Simulation summary

Formula	Space group	Method	Result
Tl<sub>2</sub>AgAsCl<sub>6</sub>	I4/m	r²SCAN+rVV10 shifted to the HSE06 gap	refractive index in the long-wavelength limit 2.29; high-frequency relative permittivity 5.26; real refractive index (589 nm) 2.45; Δn (long-wavelength limit) 0.045; birefringence value (Δn) at λ = 589 nm 0.059; optical absorption edge at 1 μm⁻¹ (direct transitions only) 3.33 eV
Sr<sub>2</sub>NiCuSb<sub>2</sub>	P-6m2	r²SCAN+rVV10	density of states at the Fermi level with spin-orbit coupling 0.49 per eV per atom